r²SCAN+rVV10 gives the band of the C-H stretch of CH bonded to three C (mixed with the motion of the slab's own bonds; 16 modes per cell) on diamond (111) slab with every top-layer C capped by a single H (in-plane cell area of 0.9 nm²) a harmonic vibrational frequency of the band's lowest mode of 2915 cm^-1 and a highest harmonic frequency in the band of 2949 cm^-1.
rev-vdW-DF2 gives SiH on W(110) (in-plane cell area 1.14 nm²) a work function for an areal density of 14.1 adsorbates per nm² of 3.97 eV and an average Bader charge per adsorbate at a coverage of 14.1 nm⁻² of -0.12 e.
HSE06 on r²SCAN+rVV10 geometries gives the (010) 180° domain wall in orthorhombic Pca21 Hf$_{0.982}$Si$_{0.018}$O$_{2}$ (tetragonal distortion pattern reversed across the wall, polar layers aligned, Pbca-like at the wall, single random configuration of 168 sites) (remark: not checked against measurements) a domain wall energy of -8 mJ/m².
transition-state theory on rev-vdW-DF2//r²SCAN+rVV10 gives tricarbonyl(trimethylenemethane)ruthenium adsorbed on a full inhibitor layer of pentanenitrile (bound by BuCN → C5H8N* + ½ H2; 2.5 per nm²), less one molecule per cell, on clean Ru(0001) surface (1.57 nm² supercell, gas pressure 10 Pa) (remark: not checked against measurements; with estimated vibrations) a log10 of the equilibrium fractional coverage by the intact molecule at 250 °C, ignoring reactions of 0.0.